First-principles data

Ca1 Cu4 Mg2 (No. 140), (101) surface, 11.1 Å thick / LDA / E_vac − E_F: 3.32 eV
Co7 Ga3 (No. 12), (110) surface, 7.6 Å thick / optB86b-vdW / E_vac − E_F: 4.76 eV
NbPdGa (I4mm), (110) surface, 8.2 Å film / TM / E_vac − E_F: 4.28 eV
Ag5 Al2 (No. 166), (10-11) surface, 5.0 Å thick / PBEsol (remark: doubtful: the cells may differ in a second way, such as a distortion that only some of them made, so their differences needn't come from the stated change) / E_vac − E_F: 4.37 eV